DFT results

We ran SevenNet-l3i5 (machine-learned potential) on In$_{2}$Hf$_{2}$O$_{7}$ [C2/m, #12] (remark: without LO-TO splitting) and found that its highest Γ-point phonon frequency is 876 cm⁻¹.

We ran WC on AgCuPdBi [F-43m] (remark: without LO-TO splitting) and found that its highest Γ-point phonon frequency is 138 cm⁻¹.

We ran DFT (PBEsol) on ScInN$_{2}$ [R$\bar{3}$m, #166] (+2% (10$\bar{1}$0) biaxial strain) (remark: without LO-TO splitting) and found that its highest Γ-point phonon frequency is 563 cm⁻¹.

We ran SevenNet-l3i5 (machine-learned potential) on FeCoPt$_{2}$B$_{4}$ [Pm, #6] (remark: doubtful: it relaxed to a cell whose proportions differ from the given one's by over 8%; without LO-TO splitting) and found that its highest Γ-point phonon frequency is 778 cm⁻¹.

We ran PET-OMat-S+D3(BJ) (machine-learned potential) on Rb$_{2}$SnO$_{2}$ [P2$_{1}$2$_{1}$2$_{1}$, #19] (-1% (001) biaxial strain) (remark: without LO-TO splitting) and found that its highest Γ-point phonon frequency is 577 cm⁻¹.

We ran MACE-MPA-0 (machine-learned potential) on MoZr$_{2}$VN$_{4}$ [P4mm, #99] (remark: without LO-TO splitting) and found that its highest Γ-point phonon frequency is 579 cm⁻¹.

We ran DFT (PBE) on δ-WN (remark: without LO-TO splitting) and found that its highest Γ-point phonon frequency is 454 cm⁻¹.

We ran DFT (PBE) on Ge$_{2}$ZrTiO$_{6}$ [Amm2, #38] (remark: without LO-TO splitting) and found that its highest Γ-point phonon frequency is 879 cm⁻¹.